With DFT-PBE, we obtain for a 2D sheet of Tl₂ClI (biaxially strained in plane by +6%) (remark: doubtful) an electron affinity χ of 2.90 eV. With DFT-PBE, we obtain for a 2D sheet of MoW₃S₂Se₆ (biaxially strained in plane by +1.5%) (remark: doubtful) an electron affinity χ of 3.79 eV. With PBEsol+D3(BJ), we obtain for a 2D sheet of MgH₂O₂ an electron affinity χ of 0.61 eV. Calculations on a 2D sheet of Ga₄Te₂SeS (biaxially strained in plane by -2.4%) with HSE06@PBE (remark: doubtful) yield an electron affinity χ of 3.30 eV. With DFT-PBEsol, we obtain for a 2D sheet of GeSb₂Te₄ (remark: doubtful) an electron affinity χ of 4.69 eV. With revPBE, we obtain for a 2D sheet of ZrS₂ (+4.8% in-plane uniaxial strain perpendicular to the shortest lattice vector) an electron affinity χ of 5.12 eV. With DFT (LDA), we obtain for a sheet of CrCl3 (-1.5% biaxial strain in its plane) an electron affinity χ of 5.01 eV. With DFT (LDA), we obtain for a 2D sheet of GaBCO (remark: doubtful) an electron affinity χ of 5.20 eV. Calculations on a 2D sheet of HfZrSe₄ (uniaxial Δa/a_0 = +1.5%, with a the shortest lattice vector) with DFT-PBEsol yield an electron affinity χ of 5.15 eV. Calculations on a 2D sheet of TiZr₂S₆ (+1.2% in-plane uniaxial strain perpendicular to the shortest lattice vector) with DFT-PBE yield an electron affinity χ of 5.54 eV. With RPBE, we obtain for a sheet of CdTiCl6 (+2.4% biaxial strain in its plane) an electron affinity χ of 5.88 eV. Calculations on a 2D sheet of SnO (biaxially strained in plane by -1.6%) with DFT-PBE yield an electron affinity χ of 2.96 eV.